Q: What does r²SCAN shifted to the HSE06 gap give for KAu(IO3)4 (C2, monoclinic)?
A: The onset of direct absorption at 1 per μm is 3.78 eV, the calculated onset above band gap is 0.03 eV, the onset of direct absorption at 10 per μm is 3.93 eV, the direct absorption at 589 nm is 0.00 per μm and the efficiency of an ideal solar cell 0.5 μm thick by direct absorption is 0.3 %.

Q: What does r2SCAN give for Nb3B2As (P63/mmc, hexagonal)?
A: The interband ε2 (3 eV) is 18 and the interband ε2 (5 eV) is 14.

Task: estimate the r²SCAN+rVV10 result for C10H6Cl6HgN2 (P-4b2, tetragonal).
Answer: bulk modulus 14 GPa

Q: What does r²SCAN+rVV10 give for Ba4Pt2Bi5 (P2/m)?
A: The electrons per atom (filled shells, Ba 5p) is 6.0, the band centre from the Fermi level (filled shells, Ba 5p) is -13.74 eV, the electrons per atom (filled shells, Pt 5d) is 9.3, the band centre from the Fermi level (filled shells, Pt 5d) is -2.75 eV, the electrons per atom (filled shells, Bi 6s) is 1.8 and the band centre from the Fermi level (filled shells, Bi 6s) is -10.65 eV.

Q: What does r2SCAN give for LiCd2InS4 (I-42m, tetragonal)?
A: The electron mass (in the ab plane) is 0.24 m_e and the electron mass (along c) is 0.25 m_e.

Q: What does r2SCAN give for Co2GeP (P21/c, monoclinic)?
A: The unscreened plasma energy of free electrons is 1.83 eV, the least unscreened plasma energy over polarisations is 1.33 eV, the lowest plasmon is 21.35 eV, the sunlight absorbed by an opaque piece is 49 %, the daylight through a 10 nm film is 25 % and the width of hyperbolic range is 0.00 eV.

Q: What does r²SCAN+rVV10 give for ordered Cs0.5Rb0.5Li2As (Pmm2, orthorhombic)?
A: The electron density of states mass is 0.27 m_e, the effective density of conduction states at 300 K is 3.6e+18 per cm³, the distance to the next conduction band is 0.85 eV, the hole mass is 0.59 m_e, the hole density of states mass is 1.5 m_e and the effective density of valence states at 300 K is 4.5e+19 per cm³.

Q: What does r²SCAN+rVV10 shifted to the HSE06 gap give for ordered Cs0.75K0.25Cl (Cmmm, orthorhombic)?
A: The onset of direct absorption at 1 per μm is 6.24 eV, the calculated onset above band gap is 0.11 eV, the onset of direct absorption at 10 per μm is 6.81 eV, the direct absorption at 589 nm is 0.00 per μm and the efficiency of an ideal solar cell 0.5 μm thick by direct absorption is 0.0 %.

Q: What does r²SCAN+rVV10 shifted to the HSE06 gap give for BSeF (P3m1, trigonal)?
A: The refractive index at long wavelengths is 2.12, the electronic permittivity is 4.49, the refractive index at 589 nm is 2.19, the birefringence at long wavelengths is 0.486, the birefringence at 589 nm is 0.550 and the Abbe number is 23.

Q: What does r²SCAN shifted to the HSE06 gap give for Na2PdC2 (P-3m1, trigonal)?
A: The refractive index at 589 nm (across c) is 2.86 and the refractive index at 589 nm (along c) is 4.23.

Task: estimate the r2SCAN result for Sr3Ir3Zn (Cmcm, orthorhombic).
Answer: states at the Fermi level per eV per atom of its element (Sr 4d) 0.21, states at the Fermi level per eV per atom of its element (Ir 5d) 0.80 and states at the Fermi level per eV per atom of its element (Zn 3d) 0.019

Task: estimate the r2SCAN result for LaAu3Zn2 (Cmcm, orthorhombic).
Answer: formation energy -0.59 eV/atom

Q: What does r²SCAN+U give for Sr3MnFeO7 (I4mm, tetragonal)?
A: The shear modulus is 88.4 GPa, the Young's modulus is 220 GPa, the Poisson ratio is 0.25, the density is 5.48 g/cm³, the hydrostatic bulk modulus is 145 GPa and the universal anisotropy index is 0.05.

Task: estimate the r2SCAN result for V2Ni3Pd (Pmm2, orthorhombic).
Answer: field gradient Vzz (Pd) 6.92 ×10²¹ V/m², field gradient's asymmetry (Pd) 0.34, quadrupole coupling size (Pd) 110 MHz and highest NQR line (Pd) 32.4 MHz

Task: estimate the r2SCAN result for Ba2NiPt4Sn3 (P-4m2, tetragonal).
Answer: formation energy -0.68 eV/atom

Q: What does r²SCAN+rVV10 give for the 121Sb Mössbauer spectrum of C12H16Cl5N2Sb (P-1)?
A: The isomer shift against InSb (Sb) is -9.44 mm/s, the quadrupole coupling (Sb) is 2.13 mm/s, the field gradient Vzz (Sb) is -4.85 ×10²¹ V/m² and the field gradient's asymmetry (Sb) is 0.12.